Simulation summary

## YKS$_2$ (R-3m), under uniaxial strain of +1% in the [11-20] direction
r2SCAN results
remark: doubtful
CBM effective mass: 0.58 m₀